First-principles data

We ran r2SCAN meta-GGA on Ca2Rh5Sn4 (Fmmm) and found that its Drude plasma frequency is 3.50 eV, its vF,rms is 5.01 ×10⁵ m/s, its interconnect figure of merit ρλ is 22.4 ×10⁻¹⁶ Ω m², its ωp,min is 1.74 eV, its largest principal plasma frequency is 5.26 eV and its ρ × λ (best axis) is 10.8 ×10⁻¹⁶ Ω m².

We ran r2SCAN meta-GGA on Sc5In2Si (scandium indium silicide) (I4/mcm) and found that its Drude plasma frequency is 2.26 eV, its vF,rms is 2.28 ×10⁵ m/s, its interconnect figure of merit ρλ is 23.9 ×10⁻¹⁶ Ω m², its ωp,min is 1.81 eV, its largest principal plasma frequency is 2.97 eV and its ρ × λ (best axis) is 14.9 ×10⁻¹⁶ Ω m².

When Sr3La3MgTe8 (strontium lanthanum magnesium telluride) (R-3m) is calculated with r2SCAN+rVV10, the Drude plasma frequency is 2.02 eV, the vF,rms is 4.51 ×10⁵ m/s, the interconnect figure of merit ρλ is 54.7 ×10⁻¹⁶ Ω m², the ωp,min is 2.01 eV, the largest principal plasma frequency is 2.02 eV and the ρ × λ (best axis) is 54.4 ×10⁻¹⁶ Ω m².

When intermetallic Sr3LaZn4 (P4/mmm) is calculated with r2SCAN meta-GGA, the Drude plasma frequency is 3.75 eV, the vF,rms is 4.99 ×10⁵ m/s, the interconnect figure of merit ρλ is 18.6 ×10⁻¹⁶ Ω m², the ωp,min is 2.57 eV, the largest principal plasma frequency is 4.22 eV and the ρ × λ (best axis) is 15.1 ×10⁻¹⁶ Ω m².